CuAlSi2P4 (I-4, #82) by r²SCAN -> volume 18.5 Å³ per atom
KBaPtInTe4 (I4/mcm) by r2SCANh -> net magnetization 0.00 Bohr magnetons per atom
Lu6MgPt7 (R-3, #148), (01-12) face by r²SCAN -> surface energy per unit area 1.38 J/m^2
CaLa7Si8Te24 (R3, #146) by r2SCAN+rVV10 -> rigidity modulus 9 GPa, modulus of elasticity 24 GPa
(As2H4)(H2S)6(As4S4)4 (P-1, #2) by r2SCAN+rVV10 -> net magnetization 0.00 Bohr magnetons per atom
Tl4HfSe4 (P-1, #2) by r2SCAN+rVV10 -> ρ_calc 8.44 g/cm³, ΔE vs. competing phases -15 meV/atom, atomization energy per atom 3.83 eV/atom
Ti3P-type Ta3Ge by r2SCAN+rVV10 -> net magnetization 0.00 Bohr magnetons per atom
Zn5InTe6 (R3m, #160), H(i) center by r²SCAN -> E_bind (single H interstitial) -0.14 eV, volume change on inserting one H atom 12.1 Å3, change in total magnetic moment of the cell on adding one H atom 0.00 μ_B
LiAuO2 (P42/mmc, #131) by HSE06 -> calculated band gap 2.78 eV
Sr3Ga2O6 (I4/mmm, #139) by r²SCAN -> rigidity modulus 61 GPa, modulus of elasticity 158 GPa
CsLu2CuTeSe3 (Cmcm, #63) by r2SCAN+rVV10 -> bulk modulus B0 52 GPa
Mg12Be12Al3Si22P47 (P1) by DD-RSH-CAM -> calculated band gap 1.09 eV
HfNb2C3 (P63/mmc, #194) by r²SCAN -> volume 11.6 Å³ per atom
gunningite (ZnSO4·H2O) by r²SCAN -> formation enthalpy -1.43 eV/atom; vs observed: formation enthalpy -1301.5 kJ/mol for ZnSO4(H2O) (298 K)
SrCaAlTaO6 (I-4) by r²SCAN -> calculated band gap 4.40 eV
Co3Rh2Pd4 (I4/mmm, #139) by r²SCAN -> formation enthalpy -0.01 eV/atom